Simulation summary

Crystal, Symmetry, System, Theory, Remark, Result, measured
w-boron nitride (11-20), P63mc, slab thickness = 3.8 Å, LDA, -, ionization potential (IP) 6.51 eV, -
L12 TaCo3 (111), -, slab thickness = 6.2 Å, r2SCAN, -, electronic density of states near the Fermi level (within about 0.2 eV) 1.319 states/eV per atom, -
NbMoS4, Pmn21, -, PBEsol, -, ΔH_f -0.78 eV atom⁻¹, -
PtSeTe (11-20), P3m1, slab thickness = 5.9 Å, optB88-vdW, -, electronic density of states near the Fermi level (within about 0.2 eV) 0.434 states/eV per atom, -
MnPtS4, P2/m, "ultrathin sheet, 1L", HSE06, -, ionization potential (IP) 6.47 eV, -
GeSi5C5Sn, P3m1, "B_C defect (site 2 of 5), 5% B doping", PBE, -, electronic density of states near the Fermi level (within about 0.4 eV) 0.126 states/eV per atom, -
LaH3, Fm-3m, -, PBE, -, ΔH_f -0.57 eV atom⁻¹, -
ordered In0.2Ga0.8 (100), P4/nbm, slab thickness = 8.6 Å, PBEsol, -, average nearest-neighbour interatomic distance 2.691 Å; film thickness (nucleus to nucleus) 6.942 Å; closest atom–atom distance 2.656 Å, -
Ga4AlAs4Sb, P1, "neutral H interstitial, 30-atom cell", PBEsol, -, greatest distance moved by any host atom 0.494 Å, -
ordered GaTe0.25Se0.75, P3m1, "P_Se defect (site 2 of 3), 1 of 12 replaced", RPBE+D3, "doubtful: the moment doesn't fit the electron count, so bands are partly filled on this k-mesh", total spin moment per cell 0.684 μB; max. atomic spin moment m_s 0.042 μB, -
rock-salt CsH, Fm-3m, -, HSE06@PBE, -, theoretical bandgap 3.16 eV, band gap = 4.4 eV (at zero pressure)
Mo2AlN3, R32, -, PBE, -, electronic density of states near the Fermi level (within about 0.4 eV) 0.228 states/eV per atom, -
AlSb (aluminum antimonide), Cmcm, "(110) face, slab thickness = 12.5 Å", PBEsol, -, work function 4.72 eV, "AlSb (F-43m): work function = 4.86 eV (single crystal, (110) face, 300 K)"
Zr2Ir (101), I4/mcm, slab thickness = 8.5 Å, r2SCAN, -, work function 3.73 eV, -
HfTiGe2Si2, C2, "(100) surface, 6.5 Å film", PBE, doubtful, electronic density of states near the Fermi level (within about 0.2 eV) 0.571 states/eV per atom, -
SnGe2C, R3m, -, r2SCAN, -, electronic density of states near the Fermi level (within about 0.4 eV) 0.054 states/eV per atom, -